formula	symmetry	system	functional	remark	result
Au6LiAg	Cmmm	-	PBEsol	doubtful: it relaxed to a cell whose proportions differ from the given one's by over 8%	density of states within about 0.4 eV of the Fermi level 0.267 states/eV per atom; highest zone-centre vibration of the computed cell 290.8 cm⁻¹; energy of mixing from Au3Ag and Au3Li in the I4/mmm structure 3.144 meV/atom
zinc nitride	No. 12	-	r2SCAN+D4	-	density of states within about 0.4 eV of the Fermi level 0.028 states/eV per atom
MgScWO4	No. 74	-	HISS	-	density of states within about 0.4 eV of the Fermi level 0.199 states/eV per atom
Ag2ZnGeTe4	No. 121	-	r2SCAN	-	density of states within about 0.4 eV of the Fermi level 0.149 states/eV per atom; highest zone-centre vibration of the computed cell 221.2 cm⁻¹
BaCdSn	No. 63	-	r2SCAN+SOC	-	density of states within about 0.4 eV of the Fermi level 0.275 states/eV per atom
MnRh2Sn	No. 139	-	PBEsol+SOC	-	density of states within about 0.4 eV of the Fermi level 0.350 states/eV per atom; largest spin moment on one atom 3.731 μB; largest orbital moment on one atom, in size 0.027 μB
Ni6In5Sn	No. 155	under +2.25% shear between [0001] and [1-100]	rMS-RPBEl	-	density of states within about 0.4 eV of the Fermi level 0.522 states/eV per atom
cobalt monogermanide	No. 62	with the lattice vectors of CoSi	PBEsol	-	density of states within about 0.4 eV of the Fermi level 0.574 states/eV per atom; spin polarisation near the Fermi level -5.74 %; largest spin moment on one atom 0.149 μB
HfSnS2Se2	No. 2	-	rev-vdW-DF2	-	density of states within about 0.4 eV of the Fermi level 0.190 states/eV per atom
ZrPdLi	No. 42	-	PBEsol	-	density of states within about 0.4 eV of the Fermi level 0.730 states/eV per atom; highest zone-centre vibration of the computed cell 465.0 cm⁻¹
ZrTiCl6	Fm-3m	-	LDA	not the ground state	density of states within about 0.4 eV of the Fermi level 0.556 states/eV per atom; spin polarisation near the Fermi level 43.71 %; largest spin moment on one atom 0.960 μB
Mo2WAl9	No. 69	-	HSE06	-	density of states within about 0.4 eV of the Fermi level 0.272 states/eV per atom
Pd9InSb2	No. 164	under +6.75% shear between [0001] and [1-100]	LDA	-	density of states within about 0.4 eV of the Fermi level 0.378 states/eV per atom; energy relative to the unstrained cell 11.30 meV/atom; shear stress 3.267 GPa
Y4Rh4PbSi3	I4mm	-	r2SCAN	-	density of states within about 0.4 eV of the Fermi level 0.663 states/eV per atom
Ca2Ru4Ge2AsP	Amm2	-	SCAN+rVV10	-	density of states within about 0.4 eV of the Fermi level 0.425 states/eV per atom; energy of mixing from CaRu2GeAs and CaRu2GeP in the I4mm structure 1.153 meV/atom
Ti4MoS5Se5	No. 156	-	MN15-L	-	density of states within about 0.4 eV of the Fermi level 0.306 states/eV per atom